DFT results

crystal  space group  theory  calculated density [g/cm3]  density of states at the Fermi energy [per eV per atom]
LaGeSi  No. 109  DFT (r2SCAN)  5.77  0.50